DFT results

Tb$_2$OS$_2$ (P2$_1$/c) by r2SCAN meta-GGA → mean phonon frequency (Tb) 122 cm-1, mean phonon frequency (O) 417 cm-1, mean phonon frequency (S) 234 cm-1
Ba4AlSbO8 (Cmmm) by r2SCAN meta-GGA → mean phonon frequency (Ba) 114 cm-1, mean phonon frequency (Al) 332 cm-1, mean phonon frequency (Sb) 244 cm-1, mean phonon frequency (O) 378 cm-1